{"compound": "K2Sn(SO4)2", "space_group": "R-3m", "method": "DFT (r2SCAN)", "nearest neighbours (S–O) [Å]": 1.47, "nearest neighbours (Sn–O) [Å]": 2.59, "nearest neighbours (K–O) [Å]": 2.66}
{"compound": "Sc2TiN3", "space_group": "I4/mmm", "method": "DFT (r2SCAN)", "resistivity times mean free path along worst axis [×10⁻¹⁶ Ω m²]": 14.9}